Computed values

crystal	space group	case	theory	remark	volume [Å³ per atom]
YSc2InN4	P4/mmm	-1% biaxial strain in the (001) plane	DFT (PBEsol)	-	12
MnK2Cl4Br2	I4/mmm	-	r2SCAN meta-GGA	-	27
VCa5O6	C2/m	uniaxial strain ∥ [010]: -2%	r2SCAN meta-GGA	not the ground state	13
Sc2Zn3O6	R3m	-	r²SCAN+rVV10	-	12
Mg2SbH	P4/nmm	-	DFT-LDA	-	17
LiCdInSe3	P1	-	sX-LDA	-	26
AsNS2F6	C2/m	at 0.5 GPa	r²SCAN+D3(BJ)	-	15
Lu2TaNbO8	I-4	-	DFT (PBEsol)	-	12
NiRhMg4	I422	-	DFT-LDA	-	17
In5Mg3Au4	P-43m	-	PET-OMat-S (machine-learned potential)	-	24
La2SeSO6Cl2	Pm	-	DFT (PBEsol)	-	23
Al2PtNb	P4/mmm	uniaxial strain ∥ [001]: +0.75%	HSE06 hybrid DFT	-	15
Ni2HfSi2	I4/mmm	at 10 GPa	r²SCAN-L	-	13
Sc4SbTe4	C2/m	uniaxial strain ∥ [001]: -2%	r2SCAN meta-GGA	-	28
GaInPt2	P4/mmm	-	HSE06 hybrid DFT	-	16
AlCr	Pm-3m	-	HSE06 hybrid DFT	not the ground state	14